Calculated properties

When the (112) face of Cs$_{2}$RbYH$_{5}$F [I4mm] is calculated with DFT-r2SCAN, the surface energy per unit area is 0.3 J m⁻². We ran DFT-r2SCAN on the (001) face of CrSi$_{11}$O$_{25}$ [P2] (spin-restricted) and found that its surface energy per unit area is 1.6 J m⁻². We ran DFT-r2SCAN on the (100) face of W$_{4}$Ni$_{5}$Pt$_{3}$ [P2] (spin-restricted) and found that its surface energy per unit area is 2.4 J m⁻². We ran DFT-r2SCAN on the (100) surface of Mg15Hf16GeN32 [P-4m2] and found that its surface energy per unit area is 1.2 J m⁻². When the (0001) face of RbLaSe$_{2}$ [R$\bar{3}$m] is calculated with r2SCAN+rVV10, the surface energy per unit area is 0.5 J m⁻². When the (021) face of Ba$_{3}$H$_{5}$I [Cmcm] is calculated with DFT-r2SCAN, the surface energy per unit area is 0.4 J m⁻². We ran DFT-r2SCAN on the (10$\bar{1}$1) face of dibarium silicide (Ba$_{2}$Si) [P$\bar{6}$2m] and found that its surface energy per unit area is 0.5 J m⁻². We ran DFT-r2SCAN on the (010) face of TbLu$_{3}$Fe$_{4}$Si$_{8}$ [Pm] (spin-restricted) and found that its surface energy per unit area is 1.7 J m⁻². We ran DFT-r2SCAN on the (100) face of NdNiSi$_{2}$ [Cmcm] (spin-restricted) and found that its surface energy per unit area is 1.6 J m⁻². We ran DFT-r2SCAN on the (103) face of Ti$_{2}$Os$_{4}$AlSb [P4/mmm] and found that its surface energy per unit area is 2.8 J m⁻². We ran DFT-r2SCAN on the (001) face of Cs$_{4}$MgAl$_{3}$Si$_{4}$ [P$\bar{4}$2m] and found that its surface energy per unit area is 0.0 J m⁻². We ran r2SCAN+rVV10 on the (111) surface of Ca2Ir [Fm-3m] and found that its surface energy per unit area is 0.8 J m⁻². When the (11$\bar{2}$0) face of ordered GeTe$_{0.5}$Se$_{0.5}$ [R3m] is calculated with r2SCAN+rVV10, the surface energy per unit area is 0.5 J m⁻². We ran DFT-r2SCAN on the (100) face of cubic nickel diphosphide [Pa$\bar{3}$] (spin-restricted) and found that its surface energy per unit area is 1.1 J m⁻². We ran r2SCAN+rVV10 on the (310) face of BaIr$_{4}$Bi$_{12}$ [Im$\bar{3}$] and found that its surface energy per unit area is 0.9 J m⁻². We ran r2SCAN+rVV10 on the (110) face of MgCd$_{2}$Se$_{3}$ [Cmc2$_{1}$] and found that its surface energy per unit area is 0.5 J m⁻².